Calculated properties

Crystal; Case; Theory; Remark; Average O–Ge ICOHP of added O bonded to 2 Ge [eV]; Average covalent bond order ICOBI between O and Ge for newly added O bonded to 2 Ge
Ge(100)-(2×1), with one Cl on each dimer atom, after adsorbing 0.8 O per nm²; 1.28 nm² cell; r2SCAN+rVV10; "a rebuilt layer, which a real surface needn't reach; from a provisional projection"; -7.27; 0.79